Simulation summary

Compound  Space group  Method  Result
Sc$_{2}$WCo$_{5}$B$_{2}$  P4/mbm, no. 127  r2SCAN meta-GGA  resistivity times mean free path along worst axis 48.1 ×10⁻¹⁶ Ω m²; spin polarisation of current 82 %
FeRh$_{2}$Cu  P4/mmm, no. 123  r2SCAN meta-GGA  resistivity times mean free path along worst axis 58.8 ×10⁻¹⁶ Ω m²
Na$_{2}$AmS$_{3}$  C2/m, no. 12  r2SCAN meta-GGA  resistivity times mean free path along worst axis 299 ×10⁻¹⁶ Ω m²; spin polarisation of current 100 %
Sc$_{2}$AgSe  Cmcm, no. 63  r2SCAN meta-GGA  resistivity times mean free path along worst axis 50.9 ×10⁻¹⁶ Ω m²
ordered LaGa$_{1.5}$Al$_{2.5}$  Ibam, no. 72  r2SCAN meta-GGA  resistivity times mean free path along worst axis 19.8 ×10⁻¹⁶ Ω m²
Co$_{3}$RuIr$_{4}$  P4/mmm, no. 123  r2SCAN meta-GGA  resistivity times mean free path along worst axis 13.9 ×10⁻¹⁶ Ω m²; spin polarisation of current 8 %
ScNb$_{2}$Ru$_{5}$B$_{2}$  Cmmm, no. 65  r2SCAN meta-GGA  resistivity times mean free path along worst axis 33.8 ×10⁻¹⁶ Ω m²
Pd$_{4}$As  P$\bar{4}$2$_{1}$c, no. 114  r2SCAN meta-GGA  resistivity times mean free path along worst axis 29.8 ×10⁻¹⁶ Ω m²
MnCuAl2  P4/mmm  r2SCAN meta-GGA  resistivity times mean free path along worst axis 14.8 ×10⁻¹⁶ Ω m²
NaPd$_{5}$As$_{2}$  Immm, no. 71  r2SCAN meta-GGA  resistivity times mean free path along worst axis 27.4 ×10⁻¹⁶ Ω m²
Ni$_{4}$Al  Imma, no. 74  r2SCAN meta-GGA  resistivity times mean free path along worst axis 17.1 ×10⁻¹⁶ Ω m²; spin polarisation of current 23 %
ScPd$_{2}$Al$_{3}$  P6/mmm, no. 191  r2SCAN meta-GGA  resistivity times mean free path along worst axis 14.6 ×10⁻¹⁶ Ω m²
MgIn$_{3}$Sn$_{2}$  Cmmm, no. 65  r2SCAN meta-GGA  resistivity times mean free path along worst axis 10.4 ×10⁻¹⁶ Ω m²
Ti$_{2}$V$_{3}$B$_{6}$  Cmmm, no. 65  r2SCAN meta-GGA  resistivity times mean free path along worst axis 34.3 ×10⁻¹⁶ Ω m²
LaAu$_{5}$Ga$_{2}$Sn  P4/mmm, no. 123  r2SCAN meta-GGA  resistivity times mean free path along worst axis 16.1 ×10⁻¹⁶ Ω m²
La$_{4}$GaSeS$_{2}$  P2/m, no. 10  r²SCAN+rVV10  resistivity times mean free path along worst axis 30.6 ×10⁻¹⁶ Ω m²
LiV$_{3}$Cl$_{8}$  R$\bar{3}$m, no. 166  r²SCAN+U+rVV10  resistivity times mean free path along worst axis 442 ×10⁻¹⁶ Ω m²; spin polarisation of current 100 %
In$_{6}$IrSe$_{2}$S  P1, no. 1  r²SCAN+rVV10  resistivity times mean free path along worst axis 123 ×10⁻¹⁶ Ω m²
Pd$_{6}$PtIn  C2/m, no. 12  r2SCAN meta-GGA  resistivity times mean free path along worst axis 15.0 ×10⁻¹⁶ Ω m²
CaCu5-type GdFe$_{5}$  -  r2SCAN meta-GGA  resistivity times mean free path along worst axis 15.6 ×10⁻¹⁶ Ω m²; spin polarisation of current 52 %
marcasite-type MnSb2  Pnnm  r2SCAN meta-GGA  resistivity times mean free path along worst axis 45.0 ×10⁻¹⁶ Ω m²
Nb$_{6}$FeRh  I4/mmm, no. 139  r2SCAN meta-GGA  resistivity times mean free path along worst axis 17.4 ×10⁻¹⁶ Ω m²
La$_{2}$InSb$_{4}$  P$\bar{4}$m2, no. 115  r²SCAN+rVV10  resistivity times mean free path along worst axis 114 ×10⁻¹⁶ Ω m²
La$_{6}$CoPdPt$_{2}$  R3, no. 146  r2SCAN meta-GGA  resistivity times mean free path along worst axis 39.2 ×10⁻¹⁶ Ω m²
CaAgSn$_{2}$Se$_{4}$  P2/m, no. 10  r²SCAN+rVV10  resistivity times mean free path along worst axis 45.9 ×10⁻¹⁶ Ω m²
Fe$_{6}$CoSi  P4/mmm, no. 123  r2SCAN meta-GGA  resistivity times mean free path along worst axis 11.8 ×10⁻¹⁶ Ω m²; spin polarisation of current 83 %
Ag$_{2}$Zn$_{2}$Ga  P4/mbm, no. 127  r2SCAN meta-GGA  resistivity times mean free path along worst axis 13.6 ×10⁻¹⁶ Ω m²
Ag$_{7}$Ga$_{2}$  P$\bar{3}$1m, no. 162  r2SCAN meta-GGA  resistivity times mean free path along worst axis 11.1 ×10⁻¹⁶ Ω m²
Au$_{3}$GeP$_{7}$  P2$_{1}$/m, no. 11  r2SCAN meta-GGA  resistivity times mean free path along worst axis 232 ×10⁻¹⁶ Ω m²
ordered Hf$_{0.8}$Zr$_{0.2}$Ru  P4/mmm, no. 123  r2SCAN meta-GGA  resistivity times mean free path along worst axis 25.7 ×10⁻¹⁶ Ω m²
Ti$_{4}$TaMn$_{5}$  P4/mmm, no. 123  r2SCAN meta-GGA  resistivity times mean free path along worst axis 27.2 ×10⁻¹⁶ Ω m²; spin polarisation of current -39 %
Nb$_{5}$Sb$_{4}$  I4/m, no. 87  r2SCAN meta-GGA  resistivity times mean free path along worst axis 31.2 ×10⁻¹⁶ Ω m²